First-principles data

GaMgF5 in C2221, Si on the Ga site (Si_Ga) by r2SCAN with HSE06 band edges (remark: further charges may be stable) -> ZPL for capture of a valence-band hole (initial charge state 0) 6.52 eV, relaxation energy for hole capture in charge state 0 2.27 eV, mean phonon energy Eph for capture of a hole by the 0 charge state 58 meV, lower-bound Huang-Rhys factor for capture of a hole by the defect with charge 0 39.0, classical activation energy for non-radiative capture of a hole by the defect with charge 0 1.99 eV, peak photon energy emitted if hole capture by the 0 charge state is radiative 4.25 eV
ZrNiBi in F-43m, (100) surface, ending in ZrBi over Ni by r2SCAN meta-GGA -> work function Φ 3.62 eV
α-quartz silica in P3221, C-F pair (C_O–F_O) by PBE0 (remark: C_O–F_O(+1) has rearranged away from the named sites) -> binding energy of the complex (C_O^× + F_O^• -> (C_O–F_O)^•, positive if bound) 0.57 eV
Rb2WBr6 in C2/m, (20-1) surface, ending in RbBr3 over W, from the bulk band edges by r2SCAN+U+rVV10 -> EA 4.61 eV